Compound & Symmetry & Case & Method & Remark & Result \\
\hline
Ti$_2$W$_{10}$AlCu$_3$ & Fmm2 & - & EAM (force field) & - & mean atomic volume 16.1 Å3/atom \\
Li$_8$Pb$_3$ & C2/m & - & HISS & - & calculated energy gap 0.00 eV \\
Ti3GeO8 & P2 & neutral Ge-on-Ti antisite (site 1 of 3), 24-atom cell, from the pure elements & HSE06 hybrid DFT & - & formation energy 4.72 eV \\
IrI3 & C2/m, #12 & - & r2SCAN+rVV10 & - & ΔH$_f$ -0.50 eV/atom \\
TiNb$_2$C$_2$ & C2/c & - & HISS & - & electronic DOS in a window of about ±0.4 eV centered on the Fermi energy 0.374 states/eV per atom \\
Nb$_3$V$_2$Tl & Cmmm & - & HSE06 hybrid DFT & - & ΔH$_f$ 0.10 eV/atom \\
Ca$_4$ZnAl & P4/mmm & - & MACE-MPA-0 (machine-learned potential) & - & mean atomic volume 30.6 Å3/atom \\
La6CuSe5 & C2/m & (010) surface, 12.7 Å film & HSE06 hybrid DFT & - & electronic DOS in a window of about ±0.2 eV centered on the Fermi energy 0.416 states/eV per atom \\
HfZr$_2$MoC$_4$ & R3m & - & r2SCAN meta-GGA & - & electronic DOS in a window of about ±0.2 eV centered on the Fermi energy 0.221 states/eV per atom \\
LaIr$_2$Ga$_2$ & I4/mmm & Pb at the Ga position (PbGa), 1/10 substitution & HSE06 hybrid DFT & - & substitutional energy 1.67 eV \\
BaPt$_2$Al$_2$ & I4/mmm & (101) surface plane, t$_{film}$ = 8.0 Å & DFT-LDA & - & work function Φ 4.30 eV \\
MgB2C2 & Pnnm & (001) surface, 8.3 Å film & PBEsol+D3(BJ) & - & calculated energy gap 1.44 eV \\
ErAu$_4$ & I4/m & (101) surface plane, t$_{film}$ = 3.5 Å & DFT-LDA & - & electronic DOS in a window of about ±0.2 eV centered on the Fermi energy 4.009 states/eV per atom; near-E$_F$ spin polarization -92.89 %; max. atomic spin moment m$_s$ 2.456 μB \\
Sc3In2AlN6 & Pm & - & r2SCAN meta-GGA & - & unit cell dimension a 4.513 Å; b 4.508 Å; lattice parameter c 7.091 Å \\
C15 TaV$_2$ & Fd$\bar{3}$m & Zr at the Ta position ($\mathrm{Zr_{Ta}}$), 1/8 substitution & DFT (PBEsol) & - & substitutional energy 0.62 eV \\
CdSnS$_2$ & P4/mmm & neutral vacant Sn site (VSn), supercell of 32 atoms & rVV10 & - & electronic DOS in a window of about ±0.4 eV centered on the Fermi energy 0.236 states/eV per atom \\
LiSr2RuO6 & Fm-3m & - & rMGGAC & - & electronic DOS in a window of about ±0.4 eV centered on the Fermi energy 0.499 states/eV per atom \\
Nb$_2$CSb & R$\bar{3}$m & (11$\bar{2}$0) surface plane, t$_{film}$ = 6.5 Å & DFT (PBEsol) & - & work function Φ 4.10 eV \\
Na2TaVSe4 & P-6m2 & (11-20) surface, 3.5 Å film & r2SCAN meta-GGA & - & net magnetic moment μ 0.25 μ_B/atom \\
Mg$_4$Au$_3$Bi & R$\bar{3}$m & - & r2SCAN meta-GGA & - & unit cell dimension a 4.650 Å; lattice parameter c 25.83 Å \\
Ge$_2$PtS$_2$Te$_2$ & - & neutral Ge antisite on the Pt site (GePt) in a sheet, supercell of 35 atoms & DFT (PBEsol) & - & calculated widest band gap in the vicinity of the Fermi level 0.561 eV; calculated ε(lowest unoccupied) − ε(highest occupied) 0.561 eV \\
Sc4SbTe3 & Cmmm & As substituting for Sb, 1 in 4 & r2SCAN meta-GGA & - & electronic DOS in a window of about ±0.4 eV centered on the Fermi energy 0.639 states/eV per atom \\
WTi$_2$VO$_8$ & Cmmm & N at the O position ($\mathrm{N_{O}}$) (next to 2 Ti and 1 V), 1/16 substitution & DFT (PBEsol) & not the ground state & substitutional energy 3.14 eV \\
FeCoNi$_4$ & Pmm2 & (110) surface plane, t$_{film}$ = 4.0 Å & MEAM (force field) & - & surface energy σ 1.75 J/m² \\